Simulation summary

BaSr<sub>2</sub>Sc<sub>2</sub>O<sub>6</sub> [I4/mmm], (101) surface, film thickness 4.0 Å
functional: DFT (r2SCAN)
ionization potential: 4.70 eV

LaAu2ZnAl [I-4m2], (100) surface, 8.4 Å film
functional: r2SCAN+SOC
density of states within about 0.2 eV of the Fermi energy: 0.635 states/eV per atom

ordered GaAs<sub>0.5</sub>Sb<sub>0.5</sub> [Pmn2<sub>1</sub>], (010) surface, film thickness 16.7 Å
functional: DFT (PBEsol)
E<sub>vac</sub> − E<sub>CBM</sub>: 4.31 eV

ordered YTe<sub>0.5</sub>S<sub>0.5</sub> [P6<sub>3</sub>/mmc], (11-20) surface, film thickness 6.0 Å
functional: hybrid DFT (HSE06)
remark: doubtful: it includes the strain energy of another functional's geometry
surface formation energy: 0.90 J/m^2

CaNi<sub>2</sub>P<sub>4</sub> [Fddd], (010) surface, film thickness 4.6 Å
functional: DFT (r2SCAN)
average nearest-neighbor distance ⟨d<sub>NN</sub>⟩: 2.234 angstrom
slab thickness between the outermost nuclei: 3.686 angstrom
shortest interatomic distance: 2.112 angstrom

rhombohedral CdSnO<sub>3</sub>, Si<sub>Sn</sub> center, site fraction 1/8
functional: hybrid DFT (HSE06)
remark: doubtful: it includes the strain energy of another functional's geometry
substitution energy E<sub>sub</sub>: -2.58 eV

Y<sub>2</sub>IrSi<sub>2</sub>, (100) film, ~13 Å thick, indexed on the ordered crystal's axes
functional: HISS+SOC
WF: 3.50 eV

Sr<sub>2</sub>NiCu<sub>3</sub>Si<sub>2</sub> [P3m1], (11-20) surface, film thickness 4.1 Å
functional: WC
remark: doubtful: it includes the strain energy of another functional's geometry
surface formation energy: 1.35 J/m^2

MgZnGaPN<sub>4</sub> [Pc]
functional: DFT (r2SCAN)
electron effective mass m*: 0.32 mₑ

Ru<sub>2</sub>CoNi<sub>3</sub> [P3m1], (11-20) surface, film thickness 5.2 Å
functional: DFT (PBEsol)
average nearest-neighbor distance ⟨d<sub>NN</sub>⟩: 2.387 angstrom
slab thickness between the outermost nuclei: 3.854 angstrom
shortest interatomic distance: 2.333 angstrom

Ta6Mo6S11NSe12, sheet
functional: DFT (PBEsol)
density of states within about 0.4 eV of the Fermi energy: 0.523 states/eV per atom

Fe<sub>2</sub>CoGe [P4/mmm], neutral Va<sub>Fe</sub> center, supercell of 32 atoms
functional: DFT (r2SCAN)
density of states within about 0.4 eV of the Fermi energy: 0.627 states/eV per atom
spin polarization ratio near the Fermi energy: -39.82 %
total spin moment per cell: 54.78 μ_B
largest local spin magnetic moment μ<sub>spin</sub>: 2.932 μ_B

SrAg<sub>3</sub>Ga<sub>9</sub> [P-1], neutral Va<sub>Ga</sub> center (10-fold site), 26-atom simulation cell, with respect to the elemental phases
functional: PBEsol+D3(BJ)
remark: doubtful: it includes the strain energy of another functional's geometry
E<sub>form</sub>: 0.34 eV

HgZn3Te4 [Pmm2], neutral F interstitial, 32-atom cell, from the pure elements
functional: PET-MAD-S 1.6 (machine-learned potential)
E<sub>form</sub>: -2.11 eV

AmOCl [P4/nmm], neutral Va<sub>O</sub> center, supercell of 24 atoms
functional: LDA+U
total spin moment per cell: 50 μ_B
largest local spin magnetic moment μ<sub>spin</sub>: 5.479 μ_B

Sr5AgZn4 [P4/mmm]
functional: PET-OMAD-S (machine-learned potential)
lowest ω<sub>opt</sub>(Γ) (< 0 if imaginary): 36.98 cm-1